Computed values

Calculations on the MnTiO₄ (001) surface [P2/c] (9.7 Å slab) with DFT-PBEsol (remark: not the ground state) yield an ionization potential of 6.23 eV.
With DFT-r2SCAN, we obtain for the (11-20) surface of Al5P2As2Sb [R3m] (4.0 Å film) an ionization potential of 5.89 eV.
Calculations on a sheet of Pb2CdO2Cl2 [C2/m] (1 layer) with r2SCAN+rVV10 yield an ionization potential of 6.23 eV.
With PBEsol+D3, we obtain for the In₂AsBi (110) surface [I-42d] (6.9 Å slab) an ionization potential of 4.51 eV.
Calculations on the SrBaSi (100) surface [Pnma] (4.2 Å slab) with HISS+SOC yield an ionization potential of 2.32 eV.
With HSEsol, we obtain for the CaRb₂Cl₂I₂ (100) surface [I4/mmm] (8.0 Å slab) an ionization potential of 5.97 eV.
With DFT-HSE06, we obtain for the Cd₃Mg₂SSe₄ (11-20) surface [R3m] (8.4 Å slab) an ionization potential of 6.49 eV.
Calculations on the PtCs₂F₄Cl₂ (100) surface [I4/mmm] (13.9 Å slab) with HSE12 yield an ionization potential of 8.18 eV.
With DFT-r2SCAN, we obtain for the VLuO₃ perovskite (001) surface (5.1 Å slab) an ionization potential of 3.88 eV.
With mTASK, we obtain for the (010) surface of Mg3Zn3S5Se [Cm] (17.7 Å film) an ionization potential of 6.34 eV.
With optPBE-vdW, we obtain for an ultrathin sheet of CoTeBr [C2/m] (1L) an ionization potential of 5.38 eV.
Calculations on the LiRbCl₂ (100) surface [Cmcm] (6.1 Å slab) with DFT-HSE06 yield an ionization potential of 6.99 eV.